compound  space group  theory  average volume per atom [Å3/atom]
stannite Cu2ZnGeS4  #121  r2SCAN+rVV10  18